Computed values

formula  case  theory  remark  ΔE_seg, most stable site, referenced to the like site in bulk RuAl (negative for binding) [eV]
Zn substituting for Ru at the Σ3 (111)[1-10] symmetric tilt grain boundary in CsCl-type RuAl  1.62 solute atoms per nm²  RPBE  not checked against measurements  -0.12